Simulation summary

cubic AlHTi<sub>3</sub> (space group Pm-3m, cubic)
functional: DFT-PBEsol
logarithmic mean energy of the phonons that couple: 22.6 meV
London penetration depth without defects: 77 nm
coherence length without defects: 66 nm
spread of the superconducting gap over the Fermi surface: 31 %
product of λ and the phonons' mean square energy: 488 meV²

triclinic AgNO<sub>3</sub>·H<sub>2</sub>O (space group P1, triclinic)
functional: r2SCAN+D4
net moment: 0.00 μB/atom

tetragonal F<sub>5</sub>Li<sub>5</sub>Mn<sub>2</sub>O<sub>2</sub> (space group I4/mmm, tetragonal)
functional: r2SCAN+U
density: 3.48 g/cm³
energy above competing phases: 47 meV/atom

cubic praseodymium hexaboride (PrB<sub>6</sub>) (space group Pm-3m, cubic)
functional: PBEsol, fully quasi-harmonic
mean linear thermal expansion at 300 K in the full quasi-harmonic approximation by PBEsol: 6.8 10⁻⁶/K
experiment: linear thermal expansion coefficient 7.5 10⁻⁶/K (mean from 293 K to between 773 and 1073 K, X-ray lattice constants)

monoclinic gallium(II) sulfide (GaS) (space group C2/m, monoclinic)
functional: r2SCAN+rVV10
density: 3.79 g/cm³
energy above competing phases: 125 meV/atom
cohesive energy: 3.70 eV/atom
experiment: GaS (hexagonal, P63/mmc): density 3.75 g/cm³

monoclinic Br<sub>2</sub>Se<sub>2</sub>Sn<sub>3</sub> (space group C2/m, monoclinic)
functional: r2SCAN+rVV10
lowest optical vibration at Γ: 32 cm⁻¹
highest vibration at Γ, with the longitudinal shift: 185 cm⁻¹
mean frequency of the polar vibrations: 34 cm⁻¹

rhombohedral InO<sub>6</sub>SbZn<sub>2</sub> (space group R3, rhombohedral)
functional: DD-r2SCANH with spin-orbit coupling
excess of the least direct gap over the band gap by DD-r2SCANH: 0.00 eV

orthorhombic Br<sub>2</sub>CsO<sub>4</sub>Sb<sub>3</sub> (space group Amm2, orthorhombic)
functional: DFT-r2SCAN
net moment: 0.00 μB/atom

AlVO4 (space group P2/c)
functional: r2SCAN+rVV10
static permittivity: 31.1

Pd2SbTe (space group P-6m2)
functional: r2SCAN+rVV10
energy of formation: -0.40 eV/atom

vacancy-ordered double perovskite potassium hexaiodoplatinate (space group Fm-3m, cubic)
functional: r2SCAN with spin-orbit coupling
valley splitting of the valence edge in r2SCAN: 0.000 meV

Zr2N (space group P42/mnm)
functional: phonons alone in PBEsol, at 300 K
mean free path of electrons at 300 K: 7.2 nm

tetragonal BaH<sub>2</sub>Pd (space group P4<sub>2</sub>/mmc, tetragonal)
functional: DFT-r2SCAN
energy of formation: -0.52 eV/atom

rhombohedral FeO<sub>6</sub>TaZn<sub>2</sub> (space group R3, rhombohedral)
functional: r2SCAN+U
net moment: 0.00 μB/atom

CaSb (space group P63/mmc)
functional: DFT-r2SCAN
density: 4.14 g/cm³
energy above competing phases: -20 meV/atom
cohesive energy: 3.41 eV/atom
states at Fermi level: 0.26 per eV per atom

orthorhombic B<sub>2</sub>FeLu (space group Pnma, orthorhombic)
functional: DFT-r2SCAN
density: 9.45 g/cm³
energy above competing phases: 75 meV/atom
cohesive energy: 5.85 eV/atom
states at Fermi level: 0.28 per eV per atom

rhombohedral As<sub>2</sub>LiSn<sub>2</sub> (space group R-3m, rhombohedral)
functional: r2SCAN+rVV10
volume: 23.3 Å³/atom

tetragonal lithium amide
functional: DFT-r2SCAN
density: 1.21 g/cm³
energy above competing phases: -83 meV/atom
experiment: density 1.178 g/cm³ (tetragonal)

stannite Cu<sub>2</sub>SiTe<sub>4</sub>Zn
functional: the Wannier-Mott model (on r2SCAN's masses and permittivity)
radius of the exciton by the Wannier-Mott model: 92.9 Å
binding energy of the exciton by the Wannier-Mott model: 0.007 eV

trigonal Cu<sub>2</sub>SiSnY<sub>2</sub> (space group P3m1, trigonal)
functional: DFT-r2SCAN
density: 6.29 g/cm³
cohesive energy: 4.65 eV/atom
states at Fermi level: 0.135 per eV per atom

orthorhombic HInSe<sub>2</sub> (space group Cmc2<sub>1</sub>, orthorhombic)
functional: vdW-DF-cx
energy of formation: -0.28 eV/atom

SmOI (space group P4/nmm), temperature: 300, mass of: I, mass: 210.0
functional: Boltzmann equation in r2SCAN+rVV10, with I's mass set to 210
mean lattice thermal conductivity at 300 K by the Boltzmann equation in r2SCAN, with one element's mass changed: 4.94 W/(m K)
lattice thermal conductivity in its best direction at 300 K by the Boltzmann equation in r2SCAN, with one element's mass changed: 7.00 W/(m K)
lattice thermal conductivity in its worst direction at 300 K by the Boltzmann equation in r2SCAN, with one element's mass changed: 0.82 W/(m K)
ratio of the best direction's lattice thermal conductivity to the worst's at 300 K by the Boltzmann equation in r2SCAN, with one element's mass changed: 8.53
mean lattice thermal conductivity with one isotope of each element at 300 K by the Boltzmann equation in r2SCAN, with one element's mass changed: 4.98 W/(m K)
mean width of the phonons, as a share of their frequency, at 300 K by the Boltzmann equation in r2SCAN, with one element's mass changed: 1.4 %

ThIrSi (space group P63/mmc)
functional: r2SCAN, harmonic
lowest optical phonon at Γ (negative if imaginary) by r2SCAN: 64 cm⁻¹
highest phonon at Γ without the LO shift by r2SCAN: 339 cm⁻¹
lowest phonon among the waves that double the cell (negative if imaginary) by r2SCAN: 27 cm⁻¹
most imaginary phonon (negative, or 0 if there is none) by r2SCAN: 0 cm⁻¹
top of the phonon spectrum by r2SCAN: 358 cm⁻¹
mean phonon frequency by r2SCAN: 147 cm⁻¹

hexagonal B<sub>3</sub>Hf<sub>2</sub>Sn (space group P-6m2, hexagonal)
functional: DFT-r2SCAN
phonon-limited resistivity at 300 K: 13.0 μΩ cm

monoclinic Au<sub>2</sub>P<sub>2</sub>Sb (space group C2/m, monoclinic)
functional: DFT-r2SCAN
net moment: 0.00 μB/atom

CuScO2 (space group R-3m)
functional: HSE06, of the electrons alone, at long wavelengths
birefringence: 0.029
refractive index: 2.196

cubic Al<sub>2</sub>IrRh (space group Fm-3m, cubic)
functional: DFT-r2SCAN
density: 10.88 g/cm³
energy above competing phases: -3 meV/atom
cohesive energy: 6.04 eV/atom
states at Fermi level: 0.29 per eV per atom

orthorhombic Nb<sub>5</sub>S (space group Amm2, orthorhombic)
functional: DFT-PBE
lowest plasma frequency of any direction: 2.02 eV
highest plasma frequency of any direction: 5.08 eV
root-mean-square Fermi velocity: 3.23 10⁵ m/s
resistivity times mean free path: 10.6 10⁻¹⁶ Ω m²
resistivity times mean free path, along the best axis: 6.9 10⁻¹⁶ Ω m²
resistivity times mean free path, along the worst axis: 35.5 10⁻¹⁶ Ω m²

tetragonal F<sub>4</sub>SrZn (space group I4<sub>1</sub>/a, tetragonal)
functional: DD-r2SCANH with spin-orbit coupling
excess of the least direct gap over the band gap by DD-r2SCANH: 0.00 eV

Zn(IO3)(OH) (space group Cc)
functional: DFT-HSE06
theoretical least direct gap: 5.21 eV

hexagonal Pt<sub>5</sub>Th<sub>3</sub> (space group P-62m, hexagonal)
functional: DFT-r2SCAN
Fermi velocity: 4.72 10⁵ m/s

tetragonal beryllium arsenide (Be<sub>3</sub>As<sub>2</sub>) (space group I-42d, tetragonal)
functional: the Wannier-Mott model (on r2SCAN's masses and permittivity)
binding energy of the exciton by the Wannier-Mott model: 0.017 eV
radius of the exciton by the Wannier-Mott model: 43.4 Å